Computed values

Crystal	Space group	System	Method	Substitution energy [eV]
plumbous oxide	I4/m, No. 87	Li atom occupying a Pb lattice site, 1 in 12	rVV10	-0.50
Ga3AlTeSe3	P3m1, No. 156	Br atom occupying a Te lattice site (next to 3 Al), 1 in 6	SevenNet-l3i5+D3(BJ) (machine-learned potential)	-0.70